First-principles data

- Ra3Bi4O12 (P4/mmm, #123): r²SCAN modulus of rigidity 66 GPa, Young's modulus E 168 GPa
- Ni4Ta2O9 (P-3c1): r2SCAN+U modulus of rigidity 77 GPa, Young's modulus E 204 GPa
- brownmillerite Sr2In2O5 (Ima2): r²SCAN modulus of rigidity 46 GPa, Young's modulus E 121 GPa
- Al (aluminium) (I-43m, #217), no spin: r²SCAN modulus of rigidity 25.6 GPa, Young's modulus E 69.8 GPa; vs experiment: Al (Fm-3m): shear modulus = 26 GPa (bulk); Al (fcc, Fm-3m): Young's modulus = 70 GPa